DFT results

Formula & Space group & Functional & Theoretical direct band gap [eV] & Theoretical band-gap energy (incl. SOC) [eV] \\
\hline
Ag$_2$CdSnSe$_2$S$_2$ & C2 & HSE06 & 1.02 & 0.99 \\